{"compound": "Hf₈C₄N", "space_group": "R-3m, rhombohedral", "system": "Cu in an interstitial position (Cuᵢ)", "method": "DFT (r2SCAN)", "remark": "with one C atom pushed out of its site", "volume occupied by a single inserted Cu atom [Å^3]": 14.7}